vdW-DF-C09 run on tetragonal Sb₂H₈IBr (space group P4mm) finished: Hill shear modulus = 10.76 GPa, VRH-averaged elastic modulus E = 27.91 GPa, largest normal-mode wavenumber at the simulation cell's Brillouin-zone center = 1858 cm^-1, energy of mixing ΔE_mix (reference states: SbH₄Br and SbH₄I, both in space group P4/nmm) = 6.161 meV/atom, VRH Poisson's ratio = 0.296
LDA run on hexagonal AuNb₂C (space group P6₃/mmc), boron replacing carbon, 1 out of 8 finished: density of states within about 0.4 eV of the Fermi energy = 0.580 states/eV per atom
r²SCAN run on Mg2ZnSi (space group Amm2), (010) surface, 11.7 Å film finished: mean NN distance = 2.543 Å, film thickness (nucleus to nucleus) = 9.946 Å, smallest interatomic separation = 2.362 Å
HISS run on rhombohedral Zn₂Cu₂PdTi₂ (space group R3̄m), (101̄1) face, 10.8-Å-thick slab (remark: doubtful: it includes the strain energy of another functional's geometry) finished: surface energy γ = 1.7 J/m2
r²SCAN run on L12 Pt₃Cr (space group Pm3̄m), zirconium replacing chromium, 1 out of 8 finished: lattice parameter along the a axis = 3.914 Å, doped-site bond distance d_avg, averaged over the 12 nearest neighbours = 2.788 Å, relative change in volume per atom = 1.565 %
SCC-DFTB (tight binding) run on Ag (space group Fm-3m), (311) surface, 4.9 Å film finished: density of states within about 0.2 eV of the Fermi energy = 0.354 states/eV per atom
HSE run on tetragonal SnTa₃ (space group P4/mmm) finished: density of states within about 0.4 eV of the Fermi energy = 0.565 states/eV per atom
r²SCAN run on rhombohedral Tl₂BaS₂ (space group R3̄m), cadmium replacing thallium, 1 out of 14 (remark: doubtful: it includes the strain energy of another functional's geometry) finished: substitutional energy = 0.8 eV
HSE run on monoclinic Zn₉Sc₂Ca (space group C2/m), (100) face, 8.5-Å-thick slab finished: electron work function = 3.9 eV
GGA-PBEsol run on orthorhombic Zn₂CdS₃ (space group Imm2), neutral zinc vacancy defect, 30-atom simulation cell (remark: doubtful: the moment doesn't fit the electron count, so bands are partly filled on this k-mesh) finished: total magnetization of the cell = 0.626 μ_B, largest local spin magnetic moment μ_spin = 0.090 μ_B
r²SCAN run on tetragonal Hg₃Cd₅Te₈ (space group P4̄) finished: calculated largest Eg near the Fermi energy = 0.510 eV, calculated highest occupied to lowest unoccupied eigenvalue gap = 0.510 eV
HSE run on orthorhombic Al₃Ga₂As₃Sb₂ (space group Imm2), (010) face, 8.3-Å-thick slab finished: electron affinity (EA) = 3.9 eV
r²SCAN run on zincblende indium mononitride, nickel replacing indium, 6.25% Ni doping finished: lattice parameter along the a axis = 4.964 Å, doped-site bond distance d_avg, averaged over the 4 nearest neighbours = 1.970 Å, relative change in volume per atom = -2.093 %
HSE run on trigonal vanadium diboride (space group P3̄m1), fluorine replacing boron, 1 out of 36 finished: substitutional energy = 3.4 eV
HSE run on orthorhombic PtFr₂Te₂ (space group Immm), neutral francium vacancy defect, 35 atoms per supercell, pure elements as reference (remark: doubtful: it includes the strain energy of another functional's geometry) finished: defect formation enthalpy ΔHf = 2.1 eV
GGA-PBEsol run on tetragonal Ru₂CaSrGe₂ (space group P4mm), neutral calcium-on-strontium antisite, 24-atom simulation cell finished: density of states within about 0.4 eV of the Fermi energy = 0.457 states/eV per atom